Within scalar-relativistic ωB97M-V, an isolated pair of neutral Rb and Bi atoms (lowest electronic state found, relative to the separate atoms) (remark: not checked against measurements) is found to have an E_int at R = 0.35 Å of 10440.3 eV, an E_int at R = 0.4 Å of 7211.2 eV, an E_int at R = 0.45 Å of 5071.3 eV, an E_int at R = 0.5 Å of 3628.3 eV, an E_int at R = 0.6 Å of 1996.9 eV and an E_int at R = 0.7 Å of 1182.1 eV.
A Ga atom (neighbours O at 1.86, 1.89, 1.93, 1.98 and 2.14 Å; nearest metal Ga at 2.73 Å; 2.39 Å from the defect) at an O vacancy holding two H (charge +1; as two H on metals; the missing O was bonded to 2 Ga and 2 Zn; nearest metals Ga at 2.0 Å, Zn at 2.0 Å, Zn at 2.3 Å, Ga at 2.4 Å and Ga at 3.3 Å) in a-GaZnO (Ga:Zn = 5:1) was studied in LAK on r2SCAN geometries (remark: a learned potential made the glass; the isotropic part lacks core polarization; this form is never the stable one in HSE06), where its ⁶⁹Ga isotropic hyperfine coupling constant equals -63.0 MHz, its ⁶⁹Ga hyperfine tensor principal component with the smallest absolute value equals -61.4 MHz, its principal value of A(⁶⁹Ga) with the second-largest magnitude equals -62.3 MHz and its largest-magnitude principal value of the ⁶⁹Ga hyperfine tensor equals -65.3 MHz.
Within r²SCAN, an O atom (bonded to 3 In and 1 Ga; to 2 In and 1 Ga without the defect; 2.68 Å from the defect) at an O vacancy (charge 0; the missing O was bonded to 2 In and 1 Zn; nearest metals In at 1.4 Å, In at 2.1 Å, Zn at 2.2 Å, In at 3.2 Å and Zn at 3.3 Å) in a-In–Ga–Zn–O with cation ratio In:Ga:Zn = 5:1:3 (remark: not checked against measurements; a learned potential made the glass; with the core hole its sign may differ) is found to have an initial-state O 1s core-level shift (CLS) from the mean O binding energy in the defect-free film of 0.29 eV and an O 1s BE shift (initial state only, same atom, defective minus pristine) of 0.04 eV.
aqueous Si(OH)3-CH2OH (before any attack on the bond shown by the dash) was studied in ωB97M-V/SMD//B3LYP-D4, where its WBI of the Si–C bond to the leaving group equals 0.75, its partial charge on the central Si from IAO population analysis equals 1.87 e, its IAO-derived partial atomic charge on the C being displaced equals -0.49 e, its highest occupied molecular orbital (HOMO) energy equals -10.588 eV and its ε_LUMO (orbital may be diffuse) equals 0.707 eV.
the gas-phase dissociative electron attachment e⁻ + GaF(OH) → Ga(OH) + F⁻ was studied in CCSD(T)//ωB97X-D3(BJ) (remark: not checked against measurements), where its thermodynamic threshold (T = 0 K) equals -0.16 eV.
A H interstitial in baddeleyite (ZrO2) (N↑ − N↓ equivalent to 1 μB at q = 0 and 0 μB at q = -1, higher-lying local minimum at q = 0) was studied in HSE06 (remark: one charge is never the lowest (negative U)), where its offset ΔQ of the potential energy curve minima for charge states 0 and -1 equals 2.88 amu^½ Å and its max. atomic displacement, 0/-1 equals 0.59 Å.
Within RPBE//rev-vdW-DF2, the reaction C6H6* → CHCHCHCHCHCH* on W(110) is found to have an Ea from the adsorbed reactant of 1.00 eV and an energy of the activated complex relative to the reactant in the gas phase of 0.03 eV.
an extra Sc atom in amorphous SiO2 (charge +1, Fermi level at mid-gap, mean over cells' lowest sites) was studied in DD-PBE0 on r2SCAN geometries (remark: not checked against measurements; a learned potential made the glass), where its E_sol (ref. free Sc atom) equals -4.78 eV.